Calculated properties

## amorphous Ga-Zn-O with Ga:Zn = 1:2, O atom (neighbours Zn at 1.97 Å (which has 4 O), Zn at 1.98 Å (4 O), Zn at 2.02 Å (3 O), Zn at 2.05 Å (4 O); 3.86 Å from the defect) at an O vacancy holding one H (charge 0; as H on metal; the missing O was bonded to 1 Ga and 3 Zn; nearest metals Zn at 1.7 Å, Zn at 2.0 Å, Zn at 2.1 Å, Ga at 2.2 Å and Zn at 3.3 Å)
HSE06 on r2SCAN geometries results
remark: not checked against measurements; a learned potential made the glass; this form is never the stable one in HSE06
isotropic ¹⁷O hyperfine coupling: -31.8 MHz
principal ¹⁷O hyperfine value (smallest in size): -25.1 MHz
principal ¹⁷O hyperfine value (middle in size): -25.3 MHz
principal ¹⁷O hyperfine value (largest in size): -45.1 MHz

## subsurface interstitial N under the Ni/Si-terminated NiSi(010) surface, axes b < a < c, the most weakly bound atom of an adsorbed layer of 10.4 N atoms/nm² (6 per cell), with the others left on the surface, most stable site up to 2.15 Å deep
rev-vdW-DF2 results
remark: a host atom moved far off its site; metastable, as a structure with a displaced host atom lies lower
largest displacement of a host atom (in the cell, from all its N atoms together): 1.31 Å
strain energy of the host lattice (in the cell, from all its N atoms together): 4.62 eV

## ZrSiO4 (I41/amd), interstitial B, in the growth that favours it most, with chemical potentials relative to the elements of -0.16 eV for B
r2SCAN with HSE06 band edges results
remark: a lower state may be missing; not checked against measurements
formation energy with Fermi level at valence band top (charge +2): -2.91 eV
formation energy with Fermi level at valence band top (charge +1): 0.68 eV
formation energy with Fermi level at valence band top (charge 0): 6.25 eV
formation energy with Fermi level at valence band top (charge -1): 10.74 eV
formation energy with Fermi level at valence band top (charge -2): 16.13 eV
formation energy with Fermi level at valence band top (charge -3): 21.69 eV

## GaAlAs2:C (P-4m2, [C] = 6.8×10²⁰ cm⁻³, 6.25% of Al sites), ordered-alloy model without spin-orbit coupling, periodic arrangement of neutral dopant atoms, undoped bulk r2SCAN cell dimensions
r²SCAN results
remark: not checked against measurements
theoretical change in the band gap on doping (between the host-like band edges): -0.060 eV